First-principles data

triclinic MoTaW4 (P-1) by BEEF-vdW → mean atomic volume 16 A^3/atom
tetragonal CrRh (P4/mmm) by OFR2 → mean atomic volume 12 A^3/atom